Computed values

bare Pt(111), ordered monolayer of the carboxylic acid C13H10O2 (R-COOH → RCOO* + ½ H2, R = biphenyl-4-yl), 3.75 molecules per nm², 1 per cell | optB88-vdW on rev-vdW-DF2 geometries (remark: this kind of calculation missed its lab check; such changes were mostly too negative; noisy by about 0.05 eV) | change in work function on coating: -1.94 eV
niobium nitride (P-6m2), solute Zn atoms, Δμ$_{i}$ ≤ 0 and vacancy E$_{f}$ ≥ 0 as the only bounds on the rich limits, no limits from other compounds | RPBE on r2SCAN geometries (remark: not checked against measurements) | equilibrium activation energy of diffusion as an interstitial, from its most stable site (Nb-rich): 7.16 eV | equilibrium activation energy of diffusion as an interstitial, from its most stable site (N-rich): 9.07 eV
interstitial H near the HfO$_{2}$/Ge(001) interface, 0.2 Å into the Ge from interface 1, the upper (001) face of Ge against HfO2, bonded to 1 O at charge +1, bonded to 1 O at charge -1 | hybrid DFT (HSE06) (remark: one site in one model; one charge is only metastable; its rebonding leaves an atom further out short of a bond; the H stays a proton, with its electrons on the stack's own atoms; this method missed its lab check; includes rebonding) | vertical level above valence band of Ge (charge 0 to -1): 0.63 eV | relaxation energy after the vertical transition (charge 0 to -1): 1.55 eV | vertical level above valence band of Ge (charge -1 to 0): -0.20 eV | mass-weighted displacement ΔQ between the charge states (0/-1): 15.3 amu^½ Å
β-Si3N4(0001) with 6.0 NH2 and 6.0 NH per nm², etch step (*N)2(*NH)Sn(NH2) + HF(g) + H2O(g) → (*N)2(*NH)SnF + H2O(g) + NH3(g) (HF replacing NH2, with H2O as the proton's relay; Sn in place of the reacting Si atom), 1.50 nm² cell | HSE06-D3(BJ)//r2SCAN+rVV10 with a CCSD(T) cluster correction (remark: not checked against measurements; a proton is already shared or passed in the adsorbed state) | co-adsorption energy of both molecules before reaction (negative if bound): -1.13 eV
aqueous oxidation of the Si-Sb bond of SiH2(OH)-SbH2 (a cluster model of antimony-doped silicon) by ClO⁻, 3 further explicit waters, etchant at 1 mol/L, a second alternative to the lowest path found, multistep oxidation | LC-ωPBE-D3(BJ)/SMD//B3LYP-D4 (remark: this method missed its lab check; only the oxidant's O transfer was searched, and its Cl transfer may be much faster) | Gibbs energy barrier at 25 °C (largest rise from the reactants or any minimum reached first): 40.6 kJ/mol
Si$_{22}$C$_{22}$O$_{33}$H$_{66}$ model of organosilicate glass (SiCOH) with a methyl-to-silicon ratio of 1, reaction Si-O + H2S → Si-SH + H-O of one molecule with one Si-O bond, at a typical Si–O–Si linkage of 149°, breaking bond 1.61 Å, target Si bonded to 3 O and 1 C, leaving O to 2 Si | r2SCAN+rVV10 (remark: not checked against measurements; the glass is a bond-switching model) | energy of the molecule beside the bond before it reacts (relative to the free gas and the empty glass): -0.42 eV
the aqueous cleavage of the B-O bond of B(OH)F-OSi(OH)3 (a cluster model of borosilicate glass) by HF with H3PO4, 3 further explicit waters, etchant at 1 mol/L, its parts already together, a second alternative to the lowest path found, associative path | LC-ωPBE-D3(BJ)/SMD//B3LYP-D4 (remark: this method missed its lab check) | Gibbs energy barrier at 25 °C (largest rise from the reactants or any minimum reached first): 57.9 kJ/mol
TiBr$_{4}$/Al$_{3}$Ti(110) (Al termination, CH$_{3}$ precoverage 7.1 nm⁻²), slab area 1.4 × 10⁻¹⁴ cm² per cell | r2SCAN+rVV10//rev-vdW-DF2 (remark: the same calculation in rev-vdW-DF2 missed its lab check on clean surfaces; an adsorbed state may be short-lived; may include the slab's own magnetism; the program warned about an electronic state; the layer has a lower arrangement that the search missed; the search may have missed a lower arrangement of the layer; the layer is metastable; it binds differently on the clean surface) | change in adsorption energy from the clean surface (positive if weaker): 2.02 eV
hydrogen-occupied oxygen vacancy (one H) in a-In-Ga-Mg-O, metal atomic ratio In:Ga:Mg = 1:1:1, defect charge 0, H lying 2.48 Å from the closest O and bound to Ga at 1.62 and 2.12 Å and to Mg at 2.18 Å | DFT (r2SCAN) (remark: a learned potential made the glass) | Bader charge of H: -0.49 e
gaseous Si(nBu)Cl3, name: butyltrichlorosilane | G0W0@ωB97X-D3(BJ)//ωB97X-D3(BJ) | binding energy of occupied level 1 (counted from the highest, with levels of like energy grouped): 11.1 eV | binding energy of occupied level 2 (counted from the highest, with levels of like energy grouped): 11.7 eV | binding energy of occupied level 3 (counted from the highest, with levels of like energy grouped): 12.1 eV | binding energy of occupied level 4 (counted from the highest, with levels of like energy grouped): 12.4 eV | binding energy of occupied level 5 (counted from the highest, with levels of like energy grouped): 12.8 eV | binding energy of occupied level 6 (counted from the highest, with levels of like energy grouped): 12.8 eV
the aqueous oxidation of the Si-H bond of SiF3-H by ClO⁻, 3 further explicit waters, etchant at 1 mol/L, multistep oxidation | ωB97M-V/SMD//B3LYP-D4 (remark: this method missed its lab check; no saddle was found, so a constrained structure stands in for it) | electronic energy of the first transition state relative to the separated reactants (Si-O forms): -18.4 kJ/mol
the aqueous cleavage of the Si-O bond of Si(OH)3-OSi(OH)3 (a cluster model of SiO2) by HF, 1 further explicit water, etchant at 1 mol/L, associative path | ωB97M-V/C-PCM//B3LYP-D4 (remark: this method missed its lab check) | Gibbs energy of the third intermediate relative to the separated reactants (adduct, 25 °C): 35.1 kJ/mol | Gibbs energy of the product complex relative to the separated reactants (25 °C): 8.8 kJ/mol
zinc-blende indium antimonide (F-43m), Bi$_\text{Sb}$ defect, under the most favourable growth conditions for the dopant, Δμ_Bi = 0 eV and Δμ_Sb = -0.33 eV relative to the elemental phases | r2SCAN+rVV10 with HSE06 band edges (remark: an unsure finite-size correction; not checked against measurements) | formation energy with Fermi level at valence band top (charge 0): 0.03 eV | formation energy with Fermi level in mid gap: 0.03 eV
4-atom Fe cluster on the bare MgO(100) surface, non-reacted adsorption configuration | HSE06+D3(BJ)//r2SCAN+rVV10 (remark: the same calculation in r2SCAN+rVV10 missed its lab check; a larger cell may hold a lower, longer shape) | energy of the heaped or upright form less the flat-lying form: 0.46 eV
reactant complex of the gas-phase insertion NbH3Cp2 + SiCl2 → NbH2(SiHCl2)Cp2, spin multiplicity 1 | ωB97X-D3(BJ) | entropy at 298 K and 1 bar relative to the separated reactants: -165.9 J/(mol K) | total Hirshfeld charge on the first reactant's atoms: 0.30 e
hydrogen interstitial defect in amorphous In-Si-Zn oxide of metal composition In:Si:Zn = 3:1:2 | HSE06 (relaxed in HSE06) + transition-state theory with r2SCAN prefactors (remark: a learned potential made the glass; the activation energy is too high, to judge by measurements on In-Ga-Zn oxides) | standard deviation over samples of the activation energy of the defect's diffusivity (charge +1, 100 to 400 °C): 0.09 eV
a 6-atom Cu cluster on Si(100)-(2×1), with one H on each dimer atom | r2SCAN+rVV10 (remark: this method missed its lab check; reactions weren't searched for, so a lower one may exist) | energy of a form that breaks surface bonds, relative to the lowest intact form: -2.06 eV
Bi$_{3}$SbTe$_{6}$ (R-3m), Li$_\text{i}$ defect, atomically ordered alloy | r2SCAN+rVV10 | Bader charge of the Li atom (defect charge +1): 0.88 e
reaction Al(CH3)2Cl* → Al(CH3)2* + Cl* on Al/Sc-terminated Al3Sc(111) precovered with 2.5 (MeCp) per nm², slab area 2.03 × 10⁻¹⁴ cm² per cell | harmonic transition-state theory on RPBE//rev-vdW-DF2 (remark: the surface itself rearranges; the layer rearranges into a higher form than its reference, and a lower one may exist; may include a further rebuilding of the surface; may be too fast, as any rise to the separated fragments isn't counted; the reactant is unbound in this method, so this means little) | log10 of the forward rate constant in s⁻¹ (200 °C): 8.8 | log10 of the forward rate constant in s⁻¹ (300 °C): 9.4 | log10 of the forward rate constant in s⁻¹ (400 °C): 9.8
ordered PbZr$_{0.5}$Ti$_{0.5}$O$_{3}$ (R3m), Re$_\text{Zr}$ defect | hybrid DFT (HSE06) | zero phonon line (electron capture at charge +3): 2.08 eV | relaxation energy (electron capture at charge +3): 0.80 eV | mean phonon energy (electron capture at charge +3): 77 meV | classical barrier to nonradiative capture (electron capture at charge +3): 0.50 eV | emission peak if radiative (electron capture at charge +3): 1.27 eV | emission width at 300 K (electron capture at charge +3): 0.62 eV
gaseous Te(iPr)Cl, name: chloro(isopropyl)tellurium | binary-encounter-Bethe (BEB) theory on G0W0 levels//ωB97X-D3(BJ) (remark: not checked against measurements) | electron-impact ionization rate coefficient (Maxwellian electrons, kT = 2 eV): 8.9e-16 m³/s | electron-impact ionization rate coefficient (Maxwellian electrons, kT = 3 eV): 5.7e-15 m³/s | electron-impact ionization rate coefficient (Maxwellian electrons, kT = 5 eV): 3.1e-14 m³/s | electron-impact ionization rate coefficient (Maxwellian electrons, kT = 10 eV): 1.4e-13 m³/s
Ta$_{4}$N$_{5}$ (I4/m), Ti$_\text{i}$ defect | optB86b-vdW on r2SCAN geometries (remark: not checked against measurements) | solution energy (against bulk Ti): -1.37 eV
quartz (silica) (P3$_{2}$21), Al$_\text{Si}$-Li$_\text{i}$ associate, charge -1, spin 1/2, about C1 symmetry, nucleus: O with 2 Si at 1.60 to 1.63 Å, 3.63 Å from the atom with the most spin | hybrid DFT (HSE06) (remark: this charge is never the stable one) | isotropic ¹⁷O hyperfine coupling a: -28.4 MHz | axial ¹⁷O hyperfine coupling b (A∥ = a + 2b): -4.10 MHz | quadrupole coupling eQVzz/h of ¹⁷O: -5.35 MHz | field-gradient asymmetry η: 0.27 | net spin on the atom (in its Voronoi cell): 0.035 electrons | net s spin on the atom (in its PAW sphere): 0.003 electrons
δ-ZnCl$_{2}$ (100) slab, reaction Zn(SMe2)* + SMe2(g) → Zn(SMe2)2* at a top Zn atom (originally bonded to 4 Cl), periodic surface cell, 1.82 nm² in area | rev-vdW-DF2//r2SCAN+rVV10 (remark: not checked against measurements; a state may be metastable) | reaction energy of the ligand's uptake: -0.27 eV
the gas-phase oxidative addition Ru(chd)(CO)2 + PH3 → RuH(PH2)(chd)(CO)2, chd: 1,3-cyclohexadiene | PW6B95-D3(BJ)//ωB97X-D3(BJ) (remark: the same calculation in ωB97M-V missed its lab check on transition metals' reaction enthalpies; a species has a lower, rearranged form; the path may end in a higher isomer of the product) | reaction enthalpy at 298 K: -68.0 kJ/mol
a-InGaZnO (In:Ga:Zn = 1:4:1), hydroxyl's O at interstitial H (charge +1) | DFT (r2SCAN) (remark: such values missed their lab check; a learned potential made the glass; some sites include a lasting rearrangement of the glass) | size of the quadrupole coupling C_Q of ¹⁷O (mean over 32 sites): 5.97 MHz | size of the quadrupole coupling C_Q of ¹⁷O (lowest of 32 sites): 3.12 MHz | size of the quadrupole coupling C_Q of ¹⁷O (highest of 32 sites): 7.74 MHz | scatter (1σ) of the size of the quadrupole coupling C_Q of ¹⁷O (over 32 sites): 1.16 MHz | size of the quadrupole coupling C_Q of ¹⁷O (mean over the 7 sites where it's bonded to 2 Ga): 6.23 MHz | size of the quadrupole coupling C_Q of ¹⁷O (mean over the 6 sites where it's bonded to 1 Ga and 1 Zn): 6.45 MHz
a-GeO$_{2}$, reaction Ge-O + CH3OH → Ge-OCH3 + H-O of one molecule with one Ge-O bond, at a typical Ge–O–Ge linkage of 116°, breaking bond 1.76 Å, target Ge bonded to 4 O, leaving O to 2 Ge | r2SCAN+rVV10 (remark: this method missed its lab check on reaction energies; a learned potential made the glass) | free energy of reaction (each gas at 1 bar, 25 °C): 0.79 eV | free energy of reaction (each gas at 1 bar, 400 °C): 1.47 eV | free energy of reaction (each gas at 1 bar, 900 °C): 2.32 eV
gas-phase dissociative ionization e⁻ + Pt(vtms)(CO)2 → Pt(vtms)(CO)⁺ + CO + 2 e⁻, vtms: vinyltrimethylsilane | r2SCAN-D4//ωB97X-D3(BJ) (remark: not checked against measurements) | thermochemical threshold energy at 0 K: 9.63 eV
added bromine atom in amorphous Ti$_{35}$Si$_{22}$N$_{43}$, in one cell, at the highest saddle of the easiest endless path, with nearby atoms Ti 2.40, Ti 2.42, Ti 2.44, N 2.57, Ti 2.59, N 2.71, Ti 2.74 Å away | DFT (r2SCAN) (remark: a learned potential made the glass) | Bader charge of Br: -0.65 e | rough partial volume of Br: 25.8 Å³ | change in the cell's magnetic moment on adding Br: -2.04 μB | largest displacement of a host atom (one of Ti): 1.21 Å
breakdown of Mo(C6H6)(CO)3* into Mo(CO)3* and C6H6* on an Mo(110) surface carrying a preadsorbed H layer of 11.4 atoms per nm², 1.75 nm² cell | harmonic transition-state theory on RPBE//rev-vdW-DF2 (remark: the surface itself rearranges; only an estimate, as no saddle converged; may be too fast, as any rise to the separated fragments isn't counted) | log10 of the forward rate constant in s⁻¹ (200 °C): -30.5 | log10 of the forward rate constant in s⁻¹ (300 °C): -22.7 | log10 of the forward rate constant in s⁻¹ (400 °C): -17.3 | log10 of the reaction probability per collision from the gas (300 °C, if the layer doesn't block it): -28.0
near-interface indium dangling bond (backed by two arsenic atoms and one oxygen atom) in a stack of HfO$_{2}$ on indium-terminated InAs(001), 0.3 Å into the InAs from interface 1, the upper cation-terminated (001) face of InAs against HfO2, total charge 0, reaction: In• + HCl → In-Cl + H | LC-ωPBE (remark: one path at one site in one model; an end point may not be fully relaxed; not checked against measurements) | reaction energy from separated reactants to separated products: 0.85 eV
non-crystalline Ga-Zn oxide of metal composition Ga:Zn = 1:5, Ga atom (neighbours O at 1.82, 1.84, 1.87 and 1.90 Å; nearest metal Zn at 2.77 Å; 4.67 Å from the defect) at an O vacancy holding one H (charge 0; as H on metal; the missing O was bonded to 1 Ga and 2 Zn; nearest metals Zn at 1.6 Å, Ga at 1.9 Å, Zn at 1.9 Å, Zn at 3.1 Å and Zn at 3.5 Å) | HSE06 on r2SCAN geometries (remark: not checked against measurements; a learned potential made the glass; it may ionize in a larger cell; this method's Ga and In couplings were 30 to 70% too small in two measured radicals; the isotropic part lacks core polarization; this form is never the stable one in HSE06) | isotropic ⁶⁹Ga hyperfine coupling: 71.9 MHz | principal ⁶⁹Ga hyperfine value (smallest in size): 69.2 MHz | principal ⁶⁹Ga hyperfine value (middle in size): 69.3 MHz | principal ⁶⁹Ga hyperfine value (largest in size): 77.2 MHz